At the r2SCAN-D4//PBE0-D3(BJ) level, the gas-phase reaction TaCl4(SH) → TaCl4 + SH (remark: not checked against measurements) shows a bond dissociation enthalpy at 298 K of 283.1 kJ mol⁻¹.